First-principles data

| Formula | Symmetry | System | Functional | Remark | Energy of substitution [eV] |
|---|---|---|---|---|---|
| Ta2Nb2MoP5 | P-6m2 | Bi substituting for Ta, 1 in 6 | DFT (PBEsol) | - | 5.46 |
| Pd2Au3Cu | No. 12 | Co at the Pd position (Co_Pd) (site 1 of 3), site fraction 1/12 | r2SCAN meta-GGA | doubtful | 0.63 |
| Ca5NbN4F2 | No. 38 | Bi at the Nb position (Bi_Nb), site fraction 1/4 | r2SCAN+D3(BJ)-ATM | - | 5.22 |
| AgAl5 | No. 164 | Si at the Al position (Si_Al) (site 1 of 3), site fraction 1/20 | DFT-LDA | - | 0.40 |
| L12 Ni3Sn | No. 221 | Ge at the Sn position (Ge_Sn), site fraction 1/8 | TM | - | -0.18 |
| NiCu6Al | P4/mmm | Au substituting for Cu (next to 2 Al, 8 Cu and 2 Ni), 1 in 24 | r2SCAN+rVV10+SOC | doubtful: it includes the strain energy of another functional's geometry | -0.02 |
| CuSiO3 | Pmma | Ag substituting for Cu, 1 in 8 | r2SCAN+rVV10 | not the ground state | 1.97 |
| Sc3Rh | No. 62 | Lu at the Sc position (Lu_Sc) (12-fold site), site fraction 1/24 | r2SCAN meta-GGA | - | 0.09 |
| SnGe11 | No. 146 | In at the Sn position (In_Sn), site fraction 1/4 | HSE06 hybrid DFT | - | 0.51 |
| TiTa2NbC4 | No. 99 | Sc at the Ta position (Sc_Ta) (site 1 of 2), site fraction 1/8 | DFT (PBEsol) | doubtful | -0.44 |
| α-PbO2-type tin dioxide | - | Cd at the Sn position (Cd_Sn), site fraction 1/8 | DFT-LDA | doubtful: it includes the strain energy of another functional's geometry | 5.89 |
| Ge6Si3C | Cm | Bi substituting for Ge (site 3 of 6), 1 in 18 | WC | doubtful: it includes the strain energy of another functional's geometry | 1.69 |
| strontium orthosilicate | No. 70 | Sn at the Si position (Sn_Si), site fraction 1/6 | r2SCAN+rVV10 | - | 5.28 |
| CdHg2S2Se | No. 5 | Br at the Se position (Br_Se), site fraction 1/4 | r2SCAN+D3(BJ)-ATM | - | 0.52 |
| MoAl12 | No. 204 | W at the Mo position (W_Mo), site fraction 1/4 | HSE06 hybrid DFT | - | 0.57 |
| Sr2Au4Ge3Sb | C222 | La substituting for Sr, 1 in 6 | DFT (PBEsol) | - | -0.50 |